First-principles data

According to rev-vdW-DF2//r²SCAN+rVV10, the reaction O-H* + Ni(EtCp)2 → O-Ni(EtCp)* + EtCpH (first ligand exchange) on α-cristobalite SiO2(101) with 4.9 single Si-OH groups per nm² (in-plane supercell area 1.63 nm²) (remark: not checked against measurements) has an E_ads of the unreacted molecule (negative = bound) of -0.73 eV, an E(separated products) − E(separated reactants) of 0.28 eV, a reaction energy at the most stable site found, from separated reactants to separated products of 0.33 eV, a reaction energy to the adsorbed product state, referenced to the separated reactants, before desorption of -0.25 eV and a desorption energy of the gas-phase product of 0.54 eV.
According to r²SCAN+rVV10, the etch step Cl2(g) → Cl (on a further Si) + Cl (on a further Si), with the surface's Si-Si and Si-Si parted, and Si-H formed (the first reaction of Cl2 near the Ge-Si back bond of (*Si)GeCl3) on Si(111) with one H bonded to every outermost Si atom (1.15 nm² slab cell) (remark: not checked against measurements) has an adsorption energy E_ads prior to reaction, with negative values for exothermic adsorption of -0.27 eV and an energy of reaction, separated reactants to product of -0.84 eV.
According to HSE06-D3(BJ)//r²SCAN+rVV10, the etch step (*N)SiF3 + HCl(g) → *NH + SiClF3(g) (HCl breaking the last Si-N back bond; once the site has reacted with 2 HF) on β-Si3N4(0001) with 6.0 F and 6.0 NH per nm² (1.50 nm² cell) (remark: not checked against measurements) has an adsorption energy ΔE_ads of the unreacted species (more negative = more strongly bound) of -0.30 eV, a net energy change from isolated reactants to isolated products of -0.24 eV, an E(adsorbed products) − E(separated reactants) of -0.59 eV and a desorption energy E_des of the volatile product of 0.34 eV.
At the HSE06-D3(BJ)//r²SCAN+rVV10 with a ωB97M-V cluster correction level, the reaction PCl3(g) → PCl2* + Cl* (dissociative adsorption) at the two atoms of one dimer (bare Ge and bare Ge) on otherwise H-terminated Ge(001)-(2×1) (in-plane supercell area 2.56 nm²) (remark: not checked against measurements) shows an E_ads of the unreacted molecule (negative = bound) of -0.90 eV and a product energy referenced to the separated reactants of -2.49 eV.
According to ωB97M-V//r²SCAN+rVV10, the reaction W(CO)6 → W(CO)5* + CO (neutral ligand's displacement) on hydroxylated monoclinic HfO2(-111), with 2.3 terminal OH and 2.3 bridging OH per nm² (1.31 nm² cell) (remark: not checked against measurements; a more strongly bound state lies off this path) has an E_ads of the unreacted molecule (negative = bound) of -0.97 eV.